Simulation summary

| crystal | symmetry | case | method | result |
|---|---|---|---|---|
| GeC2O6 | C222 | - | DFT-PBE | heat of formation -0.91 eV atom⁻¹ |
| AlNbO4 | P-4m2 | at a pressure of 20 GPa | GW (G0W0@PBEsol) | calculated minimum direct band gap 3.804 eV |